| Formula | System | Functional | Remark | Net Ru growth per cycle (200 °C) [atoms/nm²] |
|---|---|---|---|---|
| ABC-type thermal ALD of Ru on Ru(0001) (A = RuF5, B = CH3CH2I, C = H2) | doses: 10 Pa for 2 s then 100 Pa for 10 s then 100 Pa for 10 s, with 5 s purges | a mean-field microkinetic model on rev-vdW-DF2 (worse than guessing on published processes) | this model missed its lab check; no growth of Ru; that may be false, as this functional puts deposition too far uphill; a gap in growth may be false, as a full layer can jam in the model | 0.00 |